Computed values

amorphous mixed oxide of indium, gallium and zinc in the atomic proportions 2:1:2, O atom (bonded to 3 In and 1 Zn at 1.97 to 2.32 Å), defect-free, quenched sample 2
functional: r²SCAN
remark: such values missed their lab check; a learned potential made the glass
¹⁷O quadrupole coupling constant (C_Q): -1.13 MHz
asymmetry parameter of the nuclear quadrupole interaction: 0.84

amorphous In-Zn-O with In:Zn = 1:3, O atom (bonded to 1 In and 4 Zn; 3.32 Å from the defect) at an O vacancy holding one H (charge +1; as H on metal; the missing O was bonded to 1 In and 3 Zn; nearest metals Zn at 1.9 Å, Zn at 2.0 Å, In at 2.3 Å, Zn at 2.4 Å and Zn at 3.1 Å)
functional: r²SCAN
remark: such values missed their lab check; a learned potential made the glass
¹⁷O quadrupole coupling constant (C_Q): 2.33 MHz
asymmetry parameter of the nuclear quadrupole interaction: 0.65

zinc-blende indium(III) arsenide, Ga substitutional on In (GaIn), with the pure elements as reservoirs
functional: HSE06
remark: not checked against measurements
defect formation energy E^f for a mid-gap Fermi level: -0.13 eV
favoured charge state with the Fermi energy at the middle of the band gap: 0.00 e
energy of formation for net charge 0 with the electron chemical potential at the VBM: -0.13 eV

RhF* on N-precovered Rh(111), 6.0 N nm⁻², 1.01 nm² cell
functional: rev-vdW-DF2
remark: this method missed its lab check on clean surfaces; the layer has a lower arrangement that the search missed
formation energy referenced to solid Rh and gas-phase HF and H₂: 1.04 eV
shift in adsorption energy vs. the clean surface (positive if weaker): 0.01 eV

gas-phase ion-pair formation e⁻ + InMe3(PH3) → InMe3⁻ + PH3⁺ + e⁻
functional: B2GP-PLYP-D3(BJ)//ωB97X-D3(BJ)
remark: not checked against measurements
0 K thermochemical threshold energy: 9.84 eV

monoclinic (P21/c) Hf0.5Zr0.5O2 with La on 6.25% of the cation sites and compensating vacancies on 1.56% of the O sites, clamped to the polar phase's (001) plane at 0% biaxial strain, in its own lowest orientation, one quasi-random Hf15Zr15La2O63 cell
functional: r²SCAN+rVV10
⟨Z*⟩ of La: 4.32 e
⟨Z*⟩ of Hf: 5.16 e
⟨Z*⟩ of Zr: 5.23 e
⟨Z*⟩ of O: -2.61 e

bare tungsten(110), reaction Hf(MeCp)2Me(OMe) → Hf(MeCp)2(OMe)* + Me* (Hf(MeCp)2Me(OMe) = methoxo(methyl)bis(methylcyclopentadienyl)hafnium) at a full inhibitor layer of acetic acid (bound by AcOH → C2H3O2* + ½ H2; 7.4 per nm²), less one molecule per cell,, 1.48 nm² cell
functional: optB88-vdW//r²SCAN+rVV10
remark: not checked against measurements; from a constrained structure, not a true saddle; the inhibitors move aside, over an unknown barrier
transition-state level, with the zero of energy at the separated reactants: 3.51 eV
activation barrier from the adsorbed state: 4.25 eV
increase in TS energy caused by the inhibitor, relative to the uninhibited surface, each at its best site: 5.93 eV

surface reaction SiClI(a) → SiCl(a) + I(a) on the Si termination of hexagonal MoSi₂(10-11)
functional: harmonic transition-state theory on optB88-vdW//rev-vdW-DF2
remark: the same calculation in rev-vdW-DF2 missed its lab check on barriers; the surface itself rearranges; the saddle has no imaginary mode on a rigid slab; the barrier may be too low, as DFT didn't follow the whole path
200 °C forward rate constant, log10(k/s⁻¹): 8.7
300 °C forward rate constant, log10(k/s⁻¹): 9.4
400 °C forward rate constant, log10(k/s⁻¹): 9.9
log₁₀(k_−1/s⁻¹), reverse step, per site with θ = 1 for each reacting adsorbate, T = 300 °C: 5.5

dissociation step *cyclo[C(CH₂CH₃)(SiCl)CHCHCHCH] → *EtC5H4 + *SiCl on Ni₂Si(100) (δ phase, Ni-terminated, axes b < a < c)
functional: harmonic transition-state theory on RPBE//rev-vdW-DF2
remark: a lower path, on which other bonds change too, may exist
200 °C forward rate constant, log10(k/s⁻¹): 3.4
300 °C forward rate constant, log10(k/s⁻¹): 5.1
400 °C forward rate constant, log10(k/s⁻¹): 6.3
log₁₀(k_−1/s⁻¹), reverse step, per site with θ = 1 for each reacting adsorbate, T = 300 °C: -0.6

dissociation of adsorbed RuHF₄ into RuF₄* and H* on Al-terminated RuAl(100)
functional: RPBE//rev-vdW-DF2
E_a from the adsorbed reactant: 0.67 eV

diamond cubic silicon, substitutional Cu (CuSi), charge +1, spin 1, about C3v symmetry, nucleus: Si with 4 Si at 2.35 to 2.36 Å, 5.94 Å from the atom with the most spin, mean of 6 alike
functional: HSE06
remark: the ground state is unsure; the isotropic part lacks core polarization
²⁹Si principal hyperfine coupling constant (smallest in magnitude): -3.98 MHz
median-magnitude eigenvalue of A(²⁹Si): -4.17 MHz
largest-magnitude principal value of the ²⁹Si hyperfine tensor: -11.0 MHz

a regular Si-O bond near the interface of HfO2/SiO2 on Si0.75Ge0.25(001) strained to Si, 0.5 Å into the amorphous SiO2 from interface 1, the upper (001) face of Si0.75Ge0.25 against SiO2, total charge 0, reaction: Si-O + H2O → Si-OH + H-O
functional: RPBE
remark: one path at one site in one model; not checked against measurements
formation energy of the initial state from the neutral site and gas-phase H₂O: -0.98 eV
relative energy of the transition state (zero: separated neutral site and H₂O gas molecule): 1.73 eV

amorphous Ru80P20, melt-quenched
functional: PBEsol
remark: a learned potential made the glass
D(E_F): 0.88 states/(eV atom)

Sc-substituted GaN(0001) (one Sc at the closest equivalent top-layer position with no bond to the reaction site, surface otherwise H-covered), reaction NH3(g) + CH3* → NH2* + CH4(g) (exchange with a surface group; the molecule's H atom bonds to the surface group's C atom, and the rest of the molecule stays on the surface) at a surface Ga atom, H on three top atoms in four, a neighbouring Ga bears H, 1.05 nm² cell
functional: r²SCAN+rVV10
remark: the surface rearranged as it relaxed
zero-point correction to E_a from the adsorbed state: -0.16 eV
zero-point vibrational energy (ZPVE) correction to the TS energy, relative to the separated reactants: -0.01 eV
zero-point energy correction to the adsorption energy before reaction: 0.15 eV
zero-point vibrational energy (ZPVE) correction to the reaction energy between separated reactants and separated products: 0.06 eV

CH₂CCHCCH adsorbed on Si-terminated PtSi(011) (axes b < a < c)
functional: detailed balance with unit sticking on rev-vdW-DF2
remark: this method missed its lab check on binding energies
base-10 logarithm of the desorption rate constant in s⁻¹ at 200 °C: -15.5
base-10 logarithm of the desorption rate constant in s⁻¹ at 300 °C: -9.6
base-10 logarithm of the desorption rate constant in s⁻¹ at 400 °C: -5.4

vapor-phase GaH₂(NH₂) splitting into neutral GaH₂ and NH₂ fragments
functional: PBE0-D3(BJ)//ωB97X-D3(BJ)
remark: not checked against measurements
bond cleavage energy at 0 K: 3.85 eV

reaction RhF₂(NH₂)(g) + e⁻ → RhF(NH₂)⁻(g) + F(g)
functional: r²SCAN-D4//ωB97X-D3(BJ)
remark: not checked against measurements; a ground state's spin is unsure
0 K thermochemical threshold energy: 1.91 eV

SnS-type GeSe monolayer, at +1% biaxial strain, uniform polarization reversal at fixed lattice
functional: r²SCAN+rVV10
remark: not checked against measurements
switching barrier E_b: 414.46 meV per 4-atom cell

amorphous SiO2 with 4.1 OH per nm², reaction O-H* + Ru(chd)(CO)3 → O-Ru(CO)3(chd·H)* (Ru(chd)(CO)3 = tricarbonyl(1,3-cyclohexadiene)ruthenium) at a full inhibitor layer of trimethoxy(propyl)silane (bound by Si(nPr)(OMe)3 + H* → SiC5H13O2* + CH4O; 2.8 per nm²), less one molecule per cell,, 1.45 nm² cell, gas at 10 Pa
functional: transition-state theory on optB88-vdW//r²SCAN+rVV10
remark: not checked against measurements; one patch of a glass that a learned potential made; the product can fall back, so it assumes a further step that takes 1 s; the slab has a lower form; with estimated vibrations
log10 of the site-normalised net rate (s⁻¹) at 150 °C, parallel reactions not considered: -20.5
log10 of the site-normalised net rate (s⁻¹) at 250 °C, parallel reactions not considered: -19.5
log10 of the site-normalised net rate (s⁻¹) at 350 °C, parallel reactions not considered: -18.9

the gas-phase ion-pair formation e⁻ + BH(NMe2)2 → B(NMe2)2⁺ + H⁻ + e⁻
functional: CCSD(T)//ωB97X-D3(BJ)
remark: not checked against measurements
0 K thermochemical threshold energy: 8.71 eV

CCHCHCC adsorbed on Mo(111)
functional: rev-vdW-DF2
Bader charge on the adsorbate (net): -2.46 e
work function change upon adsorption at one adsorbate per 1.2 nm²: -0.10 eV
highest harmonic vibrational frequency of the adsorbate: 3044 cm⁻¹

amorphous InGaZnO4, Ga atom (neighbours O at 1.81, 1.85 and 1.89 Å; H at 1.60 Å; nearest metal Ga at 3.18 Å; 1.6 Å from the defect) at an O vacancy holding two H (charge +2; as one H on metal and a hydroxyl; the missing O was bonded to 1 In, 1 Ga and 1 Zn; nearest metals Ga at 1.8 Å, In at 2.4 Å, Zn at 2.5 Å, Zn at 3.0 Å and Ga at 3.6 Å)
functional: HSE06 ΔSCF on r²SCAN geometries
remark: not checked against measurements; a learned potential made the glass; without the cell's charged background, about 0.2 eV higher per unit of positive charge
E_B(Ga 2p) − ⟨E_B(Ga 2p, defect-free film)⟩: 0.41 eV

NH₂ adsorbed on the hydroxylated (0001) surface of α-Al₂O₃, with 15.3 bridging OH groups per nm², coverage 0.73 per nm², intact
functional: HSE06-D3//r²SCAN+rVV10
remark: not checked against measurements
adsorption energy, negative when adsorption is favourable: -0.41 eV

gaseous FeH(CO)4, name: tetracarbonylhydridoiron
functional: r²SCAN-D4//ωB97X-D3(BJ)
remark: not checked against measurements
IE_v: 8.61 eV
first adiabatic ionization energy: 8.42 eV